DFT results

r²SCAN+rVV10, corrected for spin-orbit coupling predicts that monoclinic BiVO₈Se₂ (P2₁/c) has a formation energy of -1.43 eV atom⁻¹.